Relaxed structures from a DFT study of WF6 adsorbed on bare TiC(100)

They can include metastable forms and reference structures, such as a clean host or a free molecule. Learned potentials proposed many of the starting structures, and made any amorphous part.

A slab (52 C, 6 F, 52 Ti and 1 W atoms), relaxed in r2SCAN+rVV10 with the first 52 atoms held:
111
Lattice="11.0156 0 0 0 11.0156 0 0 0 28" pbc="T T F"
C 0 0 5
Ti 2.118 0.424 5
C 4.237 0.847 5
Ti 6.355 1.271 5
C 8.473 1.695 5
Ti 10.592 2.118 5
C 1.695 2.542 5
Ti 3.813 2.966 5
C 5.931 3.389 5
Ti 8.05 3.813 5
C 10.168 4.237 5
Ti 1.271 4.66 5
C 3.389 5.084 5
Ti 5.508 5.508 5
C 7.626 5.931 5
Ti 9.745 6.355 5
C 0.847 6.779 5
Ti 2.966 7.203 5
C 5.084 7.626 5
Ti 7.203 8.05 5
C 9.321 8.473 5
Ti 0.424 8.897 5
C 2.542 9.321 5
Ti 4.66 9.745 5
C 6.779 10.168 5
Ti 8.897 10.592 5
Ti 0 0 7.16
C 2.118 0.424 7.16
Ti 4.237 0.847 7.16
C 6.355 1.271 7.16
Ti 8.473 1.695 7.16
C 10.592 2.118 7.16
Ti 1.695 2.542 7.16
C 3.813 2.966 7.16
Ti 5.931 3.389 7.16
C 8.05 3.813 7.16
Ti 10.168 4.237 7.16
C 1.271 4.66 7.16
Ti 3.389 5.084 7.16
C 5.508 5.508 7.16
Ti 7.626 5.931 7.16
C 9.745 6.355 7.16
Ti 0.847 6.779 7.16
C 2.966 7.203 7.16
Ti 5.084 7.626 7.16
C 7.203 8.05 7.16
Ti 9.321 8.473 7.16
C 0.424 8.897 7.16
Ti 2.542 9.321 7.16
C 4.66 9.745 7.16
Ti 6.779 10.168 7.16
C 8.897 10.592 7.16
C 0.007 0.003 9.309
Ti 2.116 0.424 9.292
C 4.244 0.85 9.339
Ti 6.356 1.272 9.334
C 8.459 1.693 9.34
Ti 10.586 2.12 9.294
C 1.685 2.542 9.311
Ti 3.825 2.961 9.317
C 5.934 3.376 9.341
Ti 8.036 3.796 9.325
C 10.168 4.236 9.313
Ti 1.266 4.662 9.286
C 3.389 5.091 9.308
Ti 5.51 5.503 9.295
C 7.623 5.933 9.315
Ti 9.745 6.356 9.288
C 0.848 6.779 9.31
Ti 2.968 7.2 9.291
C 5.087 7.622 9.318
Ti 7.204 8.047 9.293
C 9.324 8.467 9.309
Ti 0.429 8.896 9.286
C 2.543 9.322 9.315
Ti 4.668 9.752 9.315
C 6.778 10.174 9.339
Ti 8.889 10.603 9.316
Ti 1.678 2.561 11.385
C 3.768 3.02 11.433
Ti 10.168 4.252 11.391
Ti 3.374 5.089 11.386
Ti 7.638 5.936 11.393
Ti 0.849 6.779 11.391
Ti 5.079 7.616 11.398
Ti 9.345 8.467 11.384
Ti 2.539 9.309 11.396
C 8.959 10.569 11.434
Ti 0.008 11.004 11.386
C 2.103 0.42 11.49
Ti 4.148 0.839 11.474
Ti 8.545 1.704 11.524
C 10.593 2.124 11.495
Ti 5.912 3.46 11.524
C 8.072 3.843 11.473
C 1.264 4.667 11.485
C 5.506 5.512 11.5
C 9.75 6.356 11.486
C 2.959 7.202 11.488
C 7.21 8.031 11.493
C 0.428 8.89 11.485
C 4.638 9.714 11.49
Ti 6.806 10.082 11.473
C 6.317 1.212 11.668
F 4.289 1.407 13.514
F 8.153 1.67 13.543
F 6.036 3.086 13.544
F 7.266 10.43 13.517
W 6.223 1.075 13.687
F 5.297 10.71 14.561
F 6.614 1.653 15.429

A slab (52 C, 6 F, 52 Ti and 1 W atoms), relaxed in r2SCAN+rVV10 with the first 52 atoms held:
111
Lattice="11.0156 0 0 0 11.0156 0 0 0 28" pbc="T T F"
C 0 0 5
Ti 2.118 0.424 5
C 4.237 0.847 5
Ti 6.355 1.271 5
C 8.473 1.695 5
Ti 10.592 2.118 5
C 1.695 2.542 5
Ti 3.813 2.966 5
C 5.931 3.389 5
Ti 8.05 3.813 5
C 10.168 4.237 5
Ti 1.271 4.66 5
C 3.389 5.084 5
Ti 5.508 5.508 5
C 7.626 5.931 5
Ti 9.745 6.355 5
C 0.847 6.779 5
Ti 2.966 7.203 5
C 5.084 7.626 5
Ti 7.203 8.05 5
C 9.321 8.473 5
Ti 0.424 8.897 5
C 2.542 9.321 5
Ti 4.66 9.745 5
C 6.779 10.168 5
Ti 8.897 10.592 5
Ti 0 0 7.16
C 2.118 0.424 7.16
Ti 4.237 0.847 7.16
C 6.355 1.271 7.16
Ti 8.473 1.695 7.16
C 10.592 2.118 7.16
Ti 1.695 2.542 7.16
C 3.813 2.966 7.16
Ti 5.931 3.389 7.16
C 8.05 3.813 7.16
Ti 10.168 4.237 7.16
C 1.271 4.66 7.16
Ti 3.389 5.084 7.16
C 5.508 5.508 7.16
Ti 7.626 5.931 7.16
C 9.745 6.355 7.16
Ti 0.847 6.779 7.16
C 2.966 7.203 7.16
Ti 5.084 7.626 7.16
C 7.203 8.05 7.16
Ti 9.321 8.473 7.16
C 0.424 8.897 7.16
Ti 2.542 9.321 7.16
C 4.66 9.745 7.16
Ti 6.779 10.168 7.16
C 8.897 10.592 7.16
Ti 1.278 4.658 9.226
C 0.003 0.001 9.32
Ti 2.119 0.429 9.283
C 4.239 0.841 9.311
Ti 6.362 1.266 9.281
C 8.477 1.697 9.314
Ti 10.604 2.133 9.323
Ti 3.806 2.976 9.326
C 5.95 3.388 9.315
Ti 8.054 3.81 9.286
Ti 5.512 5.507 9.298
C 7.622 5.93 9.316
Ti 9.739 6.348 9.307
Ti 2.953 7.173 9.315
C 5.072 7.62 9.343
Ti 7.2 8.056 9.278
C 9.307 8.485 9.306
Ti 0.417 8.916 9.284
C 2.54 9.319 9.344
Ti 4.655 9.743 9.3
C 6.778 10.169 9.309
Ti 8.892 10.596 9.284
C 1.698 2.55 9.357
C 10.179 4.239 9.355
C 3.378 5.083 9.371
C 0.852 6.772 9.357
F 1.228 4.584 11.296
Ti 10.986 0.002 11.393
Ti 4.272 0.842 11.383
Ti 8.48 1.673 11.391
Ti 5.989 3.339 11.384
Ti 7.625 5.95 11.389
Ti 0.696 6.94 11.444
Ti 5.142 7.655 11.409
Ti 9.269 8.503 11.379
Ti 2.538 9.384 11.406
Ti 6.777 10.176 11.39
C 2.122 0.431 11.531
C 6.37 1.266 11.493
C 10.583 2.11 11.499
Ti 1.728 2.411 11.521
C 3.878 2.921 11.45
C 8.078 3.82 11.517
Ti 10.054 4.216 11.515
C 5.552 5.504 11.495
C 9.703 6.418 11.454
C 7.192 8.062 11.504
C 0.397 8.917 11.493
C 4.668 9.75 11.49
C 8.893 10.607 11.49
Ti 3.632 5.01 11.614
C 2.978 7.221 11.747
C 2.367 6.499 12.768
F 1.732 3.292 13.429
F 10.923 4.753 13.351
F 3.719 4.583 13.637
W 1.8 5.246 14.023
F 0.671 6.412 14.958
F 2.694 5.311 15.659

A slab (52 C, 6 F, 52 Ti and 1 W atoms), relaxed in rev-vdW-DF2 with the first 52 atoms held:
111
Lattice="11.0101 0 0 0 11.0101 0 0 0 27.986" pbc="T T F"
C 0 0 4.998
Ti 2.117 0.424 4.998
C 4.235 0.847 4.998
Ti 6.352 1.27 4.998
C 8.469 1.694 4.998
Ti 10.587 2.117 4.998
C 1.694 2.541 4.998
Ti 3.811 2.965 4.998
C 5.928 3.387 4.998
Ti 8.046 3.811 4.998
C 10.163 4.235 4.998
Ti 1.27 4.658 4.998
C 3.387 5.082 4.998
Ti 5.505 5.505 4.998
C 7.622 5.928 4.998
Ti 9.74 6.352 4.998
C 0.847 6.776 4.998
Ti 2.965 7.199 4.998
C 5.082 7.622 4.998
Ti 7.199 8.046 4.998
C 9.316 8.469 4.998
Ti 0.424 8.893 4.998
C 2.541 9.316 4.998
Ti 4.658 9.74 4.998
C 6.776 10.163 4.998
Ti 8.893 10.587 4.998
Ti 0 0 7.156
C 2.117 0.424 7.156
Ti 4.235 0.847 7.156
C 6.352 1.27 7.156
Ti 8.469 1.694 7.156
C 10.587 2.117 7.156
Ti 1.694 2.541 7.156
C 3.811 2.965 7.156
Ti 5.928 3.387 7.156
C 8.046 3.811 7.156
Ti 10.163 4.235 7.156
C 1.27 4.658 7.156
Ti 3.387 5.082 7.156
C 5.505 5.505 7.156
Ti 7.622 5.928 7.156
C 9.74 6.352 7.156
Ti 0.847 6.776 7.156
C 2.965 7.199 7.156
Ti 5.082 7.622 7.156
C 7.199 8.046 7.156
Ti 9.316 8.469 7.156
C 0.424 8.893 7.156
Ti 2.541 9.316 7.156
C 4.658 9.74 7.156
Ti 6.776 10.163 7.156
C 8.893 10.587 7.156
C 0.005 0.003 9.302
Ti 2.116 0.424 9.286
C 4.24 0.849 9.33
Ti 6.353 1.271 9.33
C 8.456 1.692 9.333
Ti 10.58 2.119 9.287
C 1.686 2.541 9.304
Ti 3.822 2.96 9.307
C 5.931 3.376 9.334
Ti 8.034 3.796 9.314
C 10.163 4.234 9.306
Ti 1.266 4.66 9.279
C 3.388 5.087 9.302
Ti 5.508 5.5 9.288
C 7.62 5.929 9.308
Ti 9.74 6.353 9.281
C 0.848 6.775 9.305
Ti 2.966 7.197 9.284
C 5.084 7.619 9.311
Ti 7.2 8.044 9.286
C 9.319 8.464 9.303
Ti 0.428 8.892 9.28
C 2.542 9.317 9.309
Ti 4.665 9.747 9.305
C 6.775 10.168 9.33
Ti 8.885 10.596 9.306
Ti 1.678 2.558 11.377
C 3.768 3.017 11.433
Ti 10.163 4.247 11.383
Ti 3.375 5.087 11.379
Ti 7.632 5.932 11.384
Ti 0.848 6.776 11.383
Ti 5.078 7.612 11.389
Ti 9.338 8.463 11.376
Ti 2.538 9.307 11.388
C 8.952 10.563 11.434
Ti 0.007 11.001 11.377
C 2.1 0.42 11.488
Ti 4.155 0.84 11.462
Ti 8.531 1.701 11.511
C 10.591 2.123 11.493
Ti 5.911 3.449 11.51
C 8.068 3.84 11.473
C 1.264 4.665 11.485
C 5.503 5.512 11.497
C 9.746 6.352 11.486
C 2.958 7.2 11.488
C 7.207 8.026 11.491
C 0.427 8.886 11.486
C 4.636 9.71 11.491
Ti 6.799 10.086 11.461
C 6.317 1.217 11.654
F 4.27 1.413 13.522
F 7.273 10.411 13.524
F 8.159 1.673 13.552
F 6.035 3.096 13.553
W 6.218 1.072 13.695
F 5.281 10.686 14.566
F 6.602 1.64 15.457

A slab (52 C, 6 F, 52 Ti and 1 W atoms), relaxed in vdW-DF2 with the first 52 atoms held:
111
Lattice="11.2415 0 0 0 11.2415 0 0 0 28.574" pbc="T T F"
C 0 0 5.103
Ti 2.161 0.433 5.103
C 4.324 0.864 5.103
Ti 6.485 1.297 5.103
C 8.647 1.73 5.103
Ti 10.809 2.161 5.103
C 1.73 2.594 5.103
Ti 3.891 3.027 5.103
C 6.053 3.459 5.103
Ti 8.215 3.891 5.103
C 10.376 4.324 5.103
Ti 1.297 4.755 5.103
C 3.459 5.188 5.103
Ti 5.621 5.621 5.103
C 7.782 6.053 5.103
Ti 9.945 6.485 5.103
C 0.864 6.918 5.103
Ti 3.027 7.351 5.103
C 5.188 7.782 5.103
Ti 7.351 8.215 5.103
C 9.512 8.647 5.103
Ti 0.433 9.079 5.103
C 2.594 9.512 5.103
Ti 4.755 9.945 5.103
C 6.918 10.376 5.103
Ti 9.079 10.809 5.103
Ti 0 0 7.307
C 2.161 0.433 7.307
Ti 4.324 0.864 7.307
C 6.485 1.297 7.307
Ti 8.647 1.73 7.307
C 10.809 2.161 7.307
Ti 1.73 2.594 7.307
C 3.891 3.027 7.307
Ti 6.053 3.459 7.307
C 8.215 3.891 7.307
Ti 10.376 4.324 7.307
C 1.297 4.755 7.307
Ti 3.459 5.188 7.307
C 5.621 5.621 7.307
Ti 7.782 6.053 7.307
C 9.945 6.485 7.307
Ti 0.864 6.918 7.307
C 3.027 7.351 7.307
Ti 5.188 7.782 7.307
C 7.351 8.215 7.307
Ti 9.512 8.647 7.307
C 0.433 9.079 7.307
Ti 2.594 9.512 7.307
C 4.755 9.945 7.307
Ti 6.918 10.376 7.307
C 9.079 10.809 7.307
C 0.009 0.004 9.498
Ti 2.16 0.433 9.477
C 4.332 0.868 9.537
Ti 6.486 1.298 9.531
C 8.631 1.728 9.537
Ti 10.802 2.164 9.478
C 1.718 2.595 9.501
Ti 3.909 3.02 9.513
C 6.057 3.445 9.538
Ti 8.197 3.868 9.521
C 10.378 4.324 9.501
Ti 1.291 4.758 9.468
C 3.459 5.197 9.497
Ti 5.624 5.616 9.479
C 7.779 6.057 9.505
Ti 9.945 6.487 9.47
C 0.866 6.918 9.498
Ti 3.029 7.347 9.473
C 5.192 7.777 9.507
Ti 7.352 8.213 9.477
C 9.516 8.64 9.498
Ti 0.439 9.077 9.468
C 2.594 9.513 9.503
Ti 4.765 9.955 9.509
C 6.918 10.384 9.537
Ti 9.067 10.824 9.512
Ti 1.709 2.621 11.607
Ti 10.378 4.349 11.612
Ti 3.436 5.196 11.607
Ti 7.801 6.064 11.615
Ti 0.868 6.92 11.612
Ti 5.178 7.771 11.62
Ti 9.546 8.64 11.605
Ti 2.593 9.494 11.616
Ti 0.013 11.225 11.607
C 2.146 0.427 11.717
Ti 4.212 0.854 11.717
C 10.808 2.168 11.724
C 3.836 3.088 11.654
C 8.242 3.929 11.695
C 1.288 4.763 11.709
C 5.617 5.623 11.727
C 9.951 6.487 11.71
C 3.017 7.347 11.712
C 7.358 8.195 11.72
C 0.437 9.069 11.709
C 4.725 9.899 11.706
Ti 6.953 10.269 11.716
C 9.152 10.781 11.655
Ti 8.75 1.748 11.773
Ti 6.029 3.562 11.773
C 6.433 1.217 11.945
F 4.352 1.451 13.803
F 8.339 1.714 13.821
F 6.16 3.17 13.821
F 7.441 10.627 13.806
W 6.346 1.089 13.976
F 5.377 10.884 14.805
F 6.738 1.675 15.773

A slab (52 C, 6 F, 52 Ti and 1 W atoms), relaxed in rev-vdW-DF2 with the first 52 atoms held:
111
Lattice="11.0101 0 0 0 11.0101 0 0 0 27.986" pbc="T T F"
C 0 0 4.998
Ti 2.117 0.424 4.998
C 4.235 0.847 4.998
Ti 6.352 1.27 4.998
C 8.469 1.694 4.998
Ti 10.587 2.117 4.998
C 1.694 2.541 4.998
Ti 3.811 2.965 4.998
C 5.928 3.387 4.998
Ti 8.046 3.811 4.998
C 10.163 4.235 4.998
Ti 1.27 4.658 4.998
C 3.387 5.082 4.998
Ti 5.505 5.505 4.998
C 7.622 5.928 4.998
Ti 9.74 6.352 4.998
C 0.847 6.776 4.998
Ti 2.965 7.199 4.998
C 5.082 7.622 4.998
Ti 7.199 8.046 4.998
C 9.316 8.469 4.998
Ti 0.424 8.893 4.998
C 2.541 9.316 4.998
Ti 4.658 9.74 4.998
C 6.776 10.163 4.998
Ti 8.893 10.587 4.998
Ti 0 0 7.156
C 2.117 0.424 7.156
Ti 4.235 0.847 7.156
C 6.352 1.27 7.156
Ti 8.469 1.694 7.156
C 10.587 2.117 7.156
Ti 1.694 2.541 7.156
C 3.811 2.965 7.156
Ti 5.928 3.387 7.156
C 8.046 3.811 7.156
Ti 10.163 4.235 7.156
C 1.27 4.658 7.156
Ti 3.387 5.082 7.156
C 5.505 5.505 7.156
Ti 7.622 5.928 7.156
C 9.74 6.352 7.156
Ti 0.847 6.776 7.156
C 2.965 7.199 7.156
Ti 5.082 7.622 7.156
C 7.199 8.046 7.156
Ti 9.316 8.469 7.156
C 0.424 8.893 7.156
Ti 2.541 9.316 7.156
C 4.658 9.74 7.156
Ti 6.776 10.163 7.156
C 8.893 10.587 7.156
Ti 1.277 4.656 9.221
C 0.002 0.002 9.312
Ti 2.118 0.427 9.279
C 4.237 0.841 9.304
Ti 6.358 1.265 9.277
C 8.472 1.696 9.307
Ti 10.597 2.13 9.314
C 1.696 2.548 9.35
Ti 3.805 2.972 9.317
C 5.945 3.386 9.307
Ti 8.05 3.808 9.281
C 10.173 4.237 9.349
Ti 5.51 5.503 9.291
C 7.619 5.928 9.307
Ti 9.733 6.347 9.299
C 0.85 6.77 9.348
Ti 2.953 7.173 9.31
C 5.071 7.616 9.333
Ti 7.197 8.052 9.274
C 9.305 8.48 9.299
Ti 0.417 8.91 9.279
C 2.539 9.313 9.335
Ti 4.653 9.738 9.294
C 6.775 10.164 9.303
Ti 8.888 10.591 9.28
C 3.378 5.08 9.366
F 1.228 4.587 11.306
Ti 10.984 0.003 11.385
Ti 4.266 0.839 11.377
Ti 8.474 1.676 11.384
Ti 5.983 3.341 11.376
Ti 7.621 5.945 11.381
Ti 0.701 6.928 11.435
Ti 5.14 7.647 11.399
Ti 9.269 8.498 11.371
Ti 2.535 9.376 11.397
Ti 6.774 10.169 11.383
C 2.121 0.428 11.525
C 6.367 1.264 11.492
C 10.576 2.109 11.497
Ti 1.726 2.414 11.508
C 3.875 2.919 11.45
C 8.07 3.818 11.512
Ti 10.052 4.217 11.499
C 5.551 5.501 11.487
C 9.695 6.415 11.451
C 7.19 8.058 11.501
C 0.396 8.914 11.49
C 4.667 9.745 11.489
C 8.887 10.602 11.487
Ti 3.62 5.008 11.592
C 2.982 7.219 11.746
C 2.372 6.498 12.767
F 10.923 4.788 13.388
F 1.731 3.278 13.453
F 3.739 4.596 13.646
W 1.812 5.239 14.049
F 0.74 6.468 14.996
F 2.684 5.197 15.714

A slab (52 C, 6 F, 52 Ti and 1 W atoms), relaxed in vdW-DF2 with the first 52 atoms held:
111
Lattice="11.2415 0 0 0 11.2415 0 0 0 28.574" pbc="T T F"
C 0 0 5.103
Ti 2.161 0.433 5.103
C 4.324 0.864 5.103
Ti 6.485 1.297 5.103
C 8.647 1.73 5.103
Ti 10.809 2.161 5.103
C 1.73 2.594 5.103
Ti 3.891 3.027 5.103
C 6.053 3.459 5.103
Ti 8.215 3.891 5.103
C 10.376 4.324 5.103
Ti 1.297 4.755 5.103
C 3.459 5.188 5.103
Ti 5.621 5.621 5.103
C 7.782 6.053 5.103
Ti 9.945 6.485 5.103
C 0.864 6.918 5.103
Ti 3.027 7.351 5.103
C 5.188 7.782 5.103
Ti 7.351 8.215 5.103
C 9.512 8.647 5.103
Ti 0.433 9.079 5.103
C 2.594 9.512 5.103
Ti 4.755 9.945 5.103
C 6.918 10.376 5.103
Ti 9.079 10.809 5.103
Ti 0 0 7.307
C 2.161 0.433 7.307
Ti 4.324 0.864 7.307
C 6.485 1.297 7.307
Ti 8.647 1.73 7.307
C 10.809 2.161 7.307
Ti 1.73 2.594 7.307
C 3.891 3.027 7.307
Ti 6.053 3.459 7.307
C 8.215 3.891 7.307
Ti 10.376 4.324 7.307
C 1.297 4.755 7.307
Ti 3.459 5.188 7.307
C 5.621 5.621 7.307
Ti 7.782 6.053 7.307
C 9.945 6.485 7.307
Ti 0.864 6.918 7.307
C 3.027 7.351 7.307
Ti 5.188 7.782 7.307
C 7.351 8.215 7.307
Ti 9.512 8.647 7.307
C 0.433 9.079 7.307
Ti 2.594 9.512 7.307
C 4.755 9.945 7.307
Ti 6.918 10.376 7.307
C 9.079 10.809 7.307
Ti 1.307 4.755 9.409
C 0.004 0 9.51
Ti 2.162 0.441 9.467
C 4.325 0.86 9.502
Ti 6.493 1.291 9.46
C 8.652 1.731 9.502
Ti 10.825 2.182 9.516
Ti 3.88 3.04 9.522
C 6.076 3.457 9.504
Ti 8.223 3.888 9.467
C 10.386 4.325 9.546
Ti 5.622 5.62 9.486
C 7.779 6.052 9.507
Ti 9.939 6.474 9.499
Ti 3.013 7.316 9.479
C 5.171 7.775 9.538
Ti 7.346 8.222 9.46
C 9.495 8.661 9.493
Ti 0.427 9.099 9.469
C 2.592 9.509 9.539
Ti 4.747 9.941 9.488
C 6.916 10.377 9.497
Ti 9.074 10.813 9.465
C 1.734 2.6 9.551
C 3.448 5.191 9.565
C 0.872 6.913 9.555
F 1.255 4.677 11.52
Ti 4.369 0.861 11.605
Ti 8.656 1.696 11.611
Ti 6.127 3.395 11.603
Ti 7.779 6.077 11.612
Ti 5.249 7.82 11.642
Ti 9.445 8.681 11.599
Ti 2.593 9.586 11.637
Ti 6.914 10.386 11.609
Ti 11.203 11.239 11.616
C 6.503 1.29 11.718
C 10.799 2.148 11.726
C 3.97 2.983 11.681
C 8.246 3.896 11.75
C 5.674 5.616 11.726
C 9.9 6.561 11.679
Ti 0.686 7.105 11.682
C 7.334 8.229 11.732
C 0.4 9.105 11.72
C 4.764 9.953 11.713
C 9.073 10.825 11.714
C 2.165 0.439 11.77
Ti 1.762 2.437 11.776
Ti 10.242 4.29 11.769
Ti 3.749 5.089 11.887
C 3.04 7.38 12.083
C 2.399 6.629 13.044
F 11.106 4.83 13.632
F 1.771 3.354 13.725
F 3.814 4.697 13.94
W 1.818 5.37 14.348
F 0.632 6.564 15.275
F 2.755 5.501 16.008

A slab (52 C and 52 Ti atoms), relaxed in r2SCAN+rVV10 with the first 52 atoms held:
104
Lattice="11.0156 0 0 0 11.0156 0 0 0 24" pbc="T T F"
C 0 0 5
Ti 2.118 0.424 5
C 4.237 0.847 5
Ti 6.355 1.271 5
C 8.473 1.695 5
Ti 10.592 2.118 5
C 1.695 2.542 5
Ti 3.813 2.966 5
C 5.931 3.389 5
Ti 8.05 3.813 5
C 10.168 4.237 5
Ti 1.271 4.66 5
C 3.389 5.084 5
Ti 5.508 5.508 5
C 7.626 5.931 5
Ti 9.745 6.355 5
C 0.847 6.779 5
Ti 2.966 7.203 5
C 5.084 7.626 5
Ti 7.203 8.05 5
C 9.321 8.473 5
Ti 0.424 8.897 5
C 2.542 9.321 5
Ti 4.66 9.745 5
C 6.779 10.168 5
Ti 8.897 10.592 5
Ti 0 0 7.16
C 2.118 0.424 7.16
Ti 4.237 0.847 7.16
C 6.355 1.271 7.16
Ti 8.473 1.695 7.16
C 10.592 2.118 7.16
Ti 1.695 2.542 7.16
C 3.813 2.966 7.16
Ti 5.931 3.389 7.16
C 8.05 3.813 7.16
Ti 10.168 4.237 7.16
C 1.271 4.66 7.16
Ti 3.389 5.084 7.16
C 5.508 5.508 7.16
Ti 7.626 5.931 7.16
C 9.745 6.355 7.16
Ti 0.847 6.779 7.16
C 2.966 7.203 7.16
Ti 5.084 7.626 7.16
C 7.203 8.05 7.16
Ti 9.321 8.473 7.16
C 0.424 8.897 7.16
Ti 2.542 9.321 7.16
C 4.66 9.745 7.16
Ti 6.779 10.168 7.16
C 8.897 10.592 7.16
Ti 1.272 4.661 9.223
C 11.01 0.003 9.317
Ti 2.12 0.419 9.275
C 4.242 0.846 9.317
Ti 6.356 1.265 9.284
C 8.476 1.692 9.315
Ti 10.597 2.13 9.306
C 1.697 2.546 9.341
Ti 3.81 2.962 9.302
C 5.936 3.384 9.317
Ti 8.043 3.808 9.276
C 10.173 4.24 9.339
Ti 5.523 5.508 9.286
C 7.628 5.932 9.316
Ti 9.747 6.35 9.303
Ti 2.956 7.186 9.304
C 5.085 7.626 9.337
Ti 7.207 8.053 9.28
C 9.315 8.476 9.318
Ti 0.413 8.913 9.284
C 2.542 9.322 9.338
Ti 4.663 9.742 9.293
C 6.777 10.169 9.312
Ti 8.893 10.601 9.283
C 3.377 5.086 9.361
C 0.856 6.77 9.359
Ti 4.276 0.833 11.392
Ti 8.461 1.668 11.387
Ti 1.727 2.387 11.409
Ti 5.978 3.348 11.383
Ti 10.015 4.206 11.411
Ti 7.621 5.942 11.388
Ti 5.171 7.654 11.398
Ti 9.269 8.511 11.384
Ti 2.536 9.408 11.389
Ti 6.779 10.178 11.386
Ti 10.979 11.014 11.388
C 2.118 0.432 11.484
C 6.363 1.266 11.495
C 10.623 2.159 11.542
C 8.067 3.808 11.489
Ti 3.605 4.986 11.467
C 5.539 5.489 11.499
C 9.734 6.345 11.547
Ti 0.686 6.949 11.466
C 7.195 8.056 11.494
C 0.395 8.928 11.501
C 4.658 9.739 11.512
C 8.893 10.604 11.496
C 3.812 2.944 11.553
C 2.958 7.221 11.645
C 2.425 6.367 12.499
